Simulation summary

formula & symmetry & system & functional & remark & result \\
\hline
LaPtGe & I41md & (110) surface, 7.6 Å film & r²SCAN+rVV10 & - & density of states within about 0.2 eV of the Fermi energy 0.676 states/eV per atom \\
tetragonal AuO$_{2}$(001) surface & I4$_{1}$/amd, No. 141 & 4.7 Å thin film & r2SCAN & - & density of states within about 0.2 eV of the Fermi energy 1.428 states/eV per atom \\
cubic Al(111) surface & Fm$\bar{3}$m, No. 225 & 7.0 Å thin film & r2SCAN & doubtful & density of states within about 0.2 eV of the Fermi energy 0.306 states/eV per atom \\
Ni$_{2}$Cu$_{3}$ & - & (001)-oriented slab, ≈13-Å-thick layer, film plane {110} in the underlying cubic frame, outermost Ni exchanged for Pt & PBE & - & density of states within about 0.2 eV of the Fermi energy 0.921 states/eV per atom \\
cubic IrInBi(110) surface & F$\bar{4}$3m, No. 216 & 11.4 Å thin film & PBEsol & - & density of states within about 0.2 eV of the Fermi energy 0.551 states/eV per atom \\
D1a WNi$_{4}$(110) surface & - & 4.0 Å thin film & PBE & - & density of states within about 0.2 eV of the Fermi energy 1.227 states/eV per atom \\
orthorhombic ordered Hf$_{0.2}$Ti$_{0.8}$N(001) surface & Immm, No. 71 & 7.6 Å thin film & PBE & - & density of states within about 0.2 eV of the Fermi energy 0.530 states/eV per atom \\
hexagonal Rh$_{3}$Al(0001) surface & P6$_{3}$/mmc, No. 194 & 6.5 Å thin film & BLYP & - & density of states within about 0.2 eV of the Fermi energy 1.261 states/eV per atom \\
monoclinic BaNi$_{2}$As$_{2}$(001) surface & C2/m, No. 12 & 11.8 Å thin film & PBE & - & density of states within about 0.2 eV of the Fermi energy 0.709 states/eV per atom \\
monoclinic WMo$_{6}$(100) surface & C2/m, No. 12 & 9.0 Å thin film & PBE & - & density of states within about 0.2 eV of the Fermi energy 0.823 states/eV per atom \\
Y & - & (0001) film, about 11 Å thick, with Zr for the outermost Y & PBE & - & density of states within about 0.2 eV of the Fermi energy 1.930 states/eV per atom \\
millerite (NiS) & - & (11$\bar{2}$0) surface, 9.4 Å thin film & optB86b-vdW & doubtful & density of states within about 0.2 eV of the Fermi energy 0.464 states/eV per atom \\
orthorhombic ordered Ga$_{0.5}$Al$_{0.5}$(100) surface & Cmmm, No. 65 & 6.1 Å thin film & PBEsol & - & density of states within about 0.2 eV of the Fermi energy 0.467 states/eV per atom \\
rhombohedral YCl & R$\bar{3}$m, No. 166 & - & r²SCAN+rVV10 & - & density of states within about 0.2 eV of the Fermi energy 1.630 states/eV per atom; mean Fermi velocity ⟨v$_{F}$⟩ 1.006 10⁵ m/s \\
Sb & - & (0001)-oriented slab, ~15 Å thick, outermost Sb replaced by Ge & PBEsol & doubtful & density of states within about 0.2 eV of the Fermi energy 0.567 states/eV per atom \\
ZrTiSi2 & P21/m & (010) surface, 3.7 Å film & PBE & - & density of states within about 0.2 eV of the Fermi energy 0.717 states/eV per atom \\
TiCu & - & (001)-oriented slab, thickness: approx. 12 Å & PW91 & - & density of states within about 0.2 eV of the Fermi energy 1.150 states/eV per atom \\
monoclinic Ga$_{3}$Sn & Cm, No. 8 & - & PBE+D3(BJ) & - & density of states within about 0.2 eV of the Fermi energy 0.282 states/eV per atom; mean Fermi velocity ⟨v$_{F}$⟩ 9.685 10⁵ m/s \\
orthorhombic HfTaNbC$_{3}$(010) surface & Imm2, No. 44 & 6.7 Å thin film & PBEsol & - & density of states within about 0.2 eV of the Fermi energy 0.225 states/eV per atom \\
NiAl & R-3m & (10-10) surface, 4.7 Å film & PBE & - & density of states within about 0.2 eV of the Fermi energy 0.699 states/eV per atom \\
(100)-oriented CeCu₂SiGe surface & I4mm & 4.1 Å film & r2SCAN & doubtful: the cell isn't fully relaxed & density of states within about 0.2 eV of the Fermi energy 0.412 states/eV per atom; spin polarisation near the Fermi level 23.08 %; largest on-site spin moment 1.040 μB \\
trigonal VSiC$_{2}$(11$\bar{2}$0) surface & P3m1, No. 156 & 6.2 Å thin film & PBE & - & density of states within about 0.2 eV of the Fermi energy 0.441 states/eV per atom \\
MnP-type MoAs(010) surface & - & 10.1 Å thin film & PBE & - & density of states within about 0.2 eV of the Fermi energy 0.731 states/eV per atom \\
cubic NiTi$_{2}$(111) surface & Fm$\bar{3}$m, No. 225 & 16.7 Å thin film & LDA & - & density of states within about 0.2 eV of the Fermi energy 1.727 states/eV per atom \\
trigonal AuCuSn$_{2}$ & P$\bar{3}$m1, No. 164 & - & PBE & - & density of states within about 0.2 eV of the Fermi energy 0.319 states/eV per atom; mean Fermi velocity ⟨v$_{F}$⟩ 11.34 10⁵ m/s \\
tetragonal WCrN$_{2}$(110) surface & I4mm, No. 107 & 7.8 Å thin film & PBE & doubtful & density of states within about 0.2 eV of the Fermi energy 0.614 states/eV per atom \\
WTiN2 & P-3m1 & (11-20) surface, 8.6 Å film & WC & - & density of states within about 0.2 eV of the Fermi energy 0.452 states/eV per atom \\
trigonal Zr$_{3}$CN$_{2}$(10$\bar{1}$0) surface & P$\bar{3}$m1, No. 164 & 11.3 Å thin film & LDA & - & density of states within about 0.2 eV of the Fermi energy 0.329 states/eV per atom \\
tetragonal Ge$_{5}$C(100) surface & I$\bar{4}$m2, No. 119 & H-terminated 7.5 Å slab & PBEsol & doubtful & density of states within about 0.2 eV of the Fermi energy 0.030 states/eV per atom \\
NbRu2Al & Fm-3m & - & vdW-DF-cx & - & density of states within about 0.2 eV of the Fermi energy 0.084 states/eV per atom \\
1T-TiSe$_{2}$ & - & 2D sheet, thickness of 2 layers & LDA (VWN) & - & density of states within about 0.2 eV of the Fermi energy 0.296 states/eV per atom \\
orthorhombic CuIn$_{4}$(110) surface & Ccce, No. 68 & 11.0 Å thin film & LDA & - & density of states within about 0.2 eV of the Fermi energy 0.383 states/eV per atom \\